GGA-PBEsol gives CdPtH$_6$ [R$\bar{3}$] (remark: doubtful) a hole conductivity effective mass (directional harmonic mean) of 0.390 m₀.
LDA gives Mo2W2Se7Te [P3m1] a hole conductivity effective mass (directional harmonic mean) of 1.197 m₀.
r²SCAN predicts that Zn$_2$GeSiN$_4$ [P2$_1$] (+6.75% shear strain between [001] and [010]) has a hole conductivity effective mass (directional harmonic mean) of 0.721 m₀, an E(ε) − E(0) of 16.39 meV per atom and a σ$_{shear}$ of 7.163 GPa.
r²SCAN gives Li$_2$BiNbO$_6$ [R$\bar{3}$] (-0.5% biaxial strain in the (0001) plane) a hole conductivity effective mass (directional harmonic mean) of 1.990 m₀.
PBE+D3(BJ) predicts that In4Se3S [P-6m2] has a hole conductivity effective mass (directional harmonic mean) of 0.119 m₀ and a configurational energy relative to the ordered P3m1 structure containing 17% unlike pairs of 0.033 meV per atom.
GGA-PBE predicts that Al$_3$P$_2$As [P3m1] (+0.8% biaxial strain in the (0001) plane) has a hole conductivity effective mass (directional harmonic mean) of 0.304 m₀, an E(ε) − E(0) of 1.436 meV per atom and a mean in-plane stress (negative in compression) of 1.351 GPa.
GGA-PBEsol gives a two-dimensional crystal of Pb$_3$GeSSe$_2$Te (+1.5% uniaxial strain along a shortest lattice vector) a hole conductivity effective mass (directional harmonic mean) of 0.262 m₀.
GLLB-SC gives strontium germanate (SrGeO$_3$) [R32] (at 20 GPa) a hole conductivity effective mass (directional harmonic mean) of 2.324 m₀.
GGA-PBEsol gives MgCd$_2$Zn$_2$Te$_5$ [Imm2] a hole conductivity effective mass (directional harmonic mean) of 0.207 m₀.
GGA-PBE predicts that Ba2AgSb [Fm-3m] (+1% biaxial strain in the (110) plane) (remark: doubtful: the gap is so narrow that the bands may be inverted) has a hole conductivity effective mass (directional harmonic mean) of 0.208 m₀.
GGA-PBEsol gives HfGeSi2O8 [Pmmm] a hole conductivity effective mass (directional harmonic mean) of 1.796 m₀, a VRH shear modulus G of 137.3 GPa, a polycrystalline Young's modulus (Hill) of 347.9 GPa, a ν (Hill average) of 0.267 and a speed of sound (longitudinal, polycrystalline) of 8.258 km s⁻¹.
PBEsol+D3 gives GaAlTe$_3$ [Cm] (remark: doubtful: the gap is so narrow that the bands may be inverted) a hole conductivity effective mass (directional harmonic mean) of 0.467 m₀.
GGA-PBEsol gives CdMg$_3$Te$_4$ [Cm] a hole conductivity effective mass (directional harmonic mean) of 0.357 m₀, a VRH shear modulus G of 11.62 GPa, a polycrystalline Young's modulus (Hill) of 31.60 GPa, a ν (Hill average) of 0.360 and a speed of sound (longitudinal, polycrystalline) of 3.513 km s⁻¹.
r²SCAN+rVV10 predicts that Ge$_4$SSe$_2$Te [Pm] has a hole conductivity effective mass (directional harmonic mean) of 0.299 m₀.
GGA-PBEsol predicts that zirconia (ZrO$_2$) [C2/m] (remark: doubtful) has a hole conductivity effective mass (directional harmonic mean) of 3.432 m₀.
WC gives K$_2$PdC$_2$ [P$\bar{3}$m1] (-2.25% biaxial strain in the (10-10) plane, other dimensions held) (remark: doubtful) a hole conductivity effective mass (directional harmonic mean) of 0.655 m₀.
GGA-PBEsol predicts that SnCO4 [C2/m] (remark: doubtful) has a hole conductivity effective mass (directional harmonic mean) of 2.256 m₀.
GGA-PBEsol predicts that AgMgBO$_3$ [C2/c] (on the lattice of NaMgBO3) (remark: doubtful) has a hole conductivity effective mass (directional harmonic mean) of 1.283 m₀.
GGA-PBE predicts that Y$_4$PO$_4$Cl [P2/m] (remark: doubtful) has a hole conductivity effective mass (directional harmonic mean) of 0.873 m₀.
PBE+D3 gives K4HF3 [P4/mmm] a hole conductivity effective mass (directional harmonic mean) of 1.340 m₀, a VRH shear modulus G of 14.10 GPa, a polycrystalline Young's modulus (Hill) of 35.58 GPa, a single-crystal elastic constant C11 of 43.20 GPa and a single-crystal elastic constant C12 of 20.64 GPa.
LAK predicts that CsSnClI$_2$ [Pmmm] (-1% uniaxial strain along [010]) has a hole conductivity effective mass (directional harmonic mean) of 0.400 m₀.
GGA-PBE predicts that Te$_6$O$_{11}$Br$_2$ [Cmcm] (+3% shear strain between [001] and [010]) has a hole conductivity effective mass (directional harmonic mean) of 1.246 m₀, an E(ε) − E(0) of 0.775 meV per atom and a σ$_{shear}$ of 0.470 GPa.
PBE+D3(BJ) predicts that Mo2SSe2Te [Cm] (+2.4% uniaxial strain along [001], other dimensions held) has a hole conductivity effective mass (directional harmonic mean) of 0.964 m₀, an E(ε) − E(0) of 6.014 meV per atom and a longitudinal stress in uniaxial tension (+) or compression (−) of 4.050 GPa.
GGA-PBEsol predicts that NaMg4LaP4 [P2/m] has a hole conductivity effective mass (directional harmonic mean) of 0.356 m₀, a VRH shear modulus G of 38.13 GPa and a polycrystalline Young's modulus (Hill) of 93.90 GPa.